At the r2SCAN with HSE06 band edges level, a vacant H site in K4B10O15(OH)4 (space group C2/c, monoclinic) (Wyckoff site 8f, x = 0.17, y = 0.09, z = 0.85) shows a zero phonon line (electron capture at charge 0) of 4.99 eV. At the r2SCAN+U level, Ni2O(SO4) (space group C2/m) (at 300 K) shows a median free path (heat carriers) of 12 nm. According to r2SCAN+rVV10, the 197Au Mössbauer spectrum of Cs2AuCl5 (space group I4mm, tetragonal) has a quadrupole splitting (Au) of -1.17 mm/s, a field gradient Vzz (Au) of -11.0 ×10²¹ V/m² and a field gradient's asymmetry (Au) of 0.00. At the r2SCAN+U level, Na2BaCoV2O8 (space group P-3, trigonal) shows a mean field temperature of 4.7 K and a Curie Weiss temperature of 4.7 K. At the HSE06 hybrid DFT level, Al at the Si position neighboring B at the C position in 4H-SiC (space group P63mc, hexagonal) (remark: shallow levels aren't counted) shows a highest stable charge of 4 e and a lowest stable charge of -2 e. According to r2SCAN meta-GGA, YPtZnAl2 (space group I4mm, tetragonal) has a field gradient Vzz (Pt) of -2.48 ×10²¹ V/m² and a field gradient's asymmetry (Pt) of 0.00. According to HSE06 with spin–orbit coupling, the AlPSb (Sb content 31.25%)/AlPSb (Sb content 56.25%) heterojunction on InP(001) (remark: the electron barrier from the first layer into the second and hole barrier from the first layer into the second missed their lab checks) has an electron barrier from the first layer into the second of 0.276 eV. At the r2SCAN meta-GGA level, the 193Ir Mössbauer spectrum of Y3IrAl3SnGe (space group P-6, hexagonal) shows a quadrupole splitting (Ir) of 0.05 mm/s, a field gradient Vzz (Ir) of 0.30 ×10²¹ V/m² and a field gradient's asymmetry (Ir) of 0.00. At the r2SCAN with HSE06 band edges level, Mn at the Zn position in ZnSiAsP (space group Cc, monoclinic) (growth conditions most conducive to defect formation) (remark: further charges may be stable) shows a formation energy with Fermi level in mid gap of 0.26 eV. According to HSE06 hybrid DFT, antisite Ge on the Cd sublattice in Cd2GeSiAs4 (space group I-4, tetragonal) (position 2a, x/a = 0, y/b = 0, z/c = 0) has a transition level above valence band (+2/+1) of 0.58 eV, a transition level below conduction band (+2/+1) of 0.43 eV, a transition level above valence band (+1/0) of 0.77 eV and a transition level below conduction band (+1/0) of 0.23 eV. According to r2SCAN+rVV10, the 197Au Mössbauer spectrum of AuGe3Te4 (space group Amm2, orthorhombic) has a quadrupole splitting (Au) of 0.27 mm/s, a field gradient Vzz (Au) of 2.46 ×10²¹ V/m² and a field gradient's asymmetry (Au) of 0.33. According to r2SCAN with spin–orbit coupling, positive charge carriers (holes) in CaPtGe2 (space group Immm, orthorhombic) (remark: The undoped crystal's own electrons and holes change the coefficient by 10 μV/K or more up to 10²¹ per cm³ at 300 K, up to 10²¹ at 600 K and up to 10²¹ at 900 K, and the second set's often at heavier doping and lower temperature too. Those values, of which some even have their sign reversed, hang on the overlap, and on giving electrons and holes the same relaxation time. HSE06 gives these bands no gap) has a Seebeck coefficient at 300 K (doping 1e+20 per cm³) of -8 μV/K. According to r2SCAN with HSE06 band edges, Nb on W's site in LiGaW2O8 (space group P2/c) (in the growth that favours it most) has a formation energy with Fermi level at valence band top (charge 0) of 2.12 eV and a formation energy with Fermi level at valence band top (charge -1) of 3.19 eV. At the r2SCAN+U level, EuPd2Si2 (space group I4/mmm) shows a Neel temperature of 60 K, a mean field temperature of 71 K, a Curie Weiss temperature of -4.4 K and a magnon bandwidth of 6.0 meV. Experiment gives it a Curie-Weiss temperature of 3 K. At the r2SCAN+rVV10 level, AuIBr (space group P-1, triclinic) shows a field gradient Vzz (Au) of 12.0 ×10²¹ V/m², a field gradient's asymmetry (Au) of 0.78, a quadrupole coupling size (Au) of 159 MHz and a highest NQR line (Au) of 87.0 MHz. At the r2SCAN meta-GGA level, Zn4B6O12Se (space group I-43m, cubic) (temp. 600 K) shows a four phonon percent of heat carrying phonons scattering of 9 and a tunnelling percent of conductivity of 9.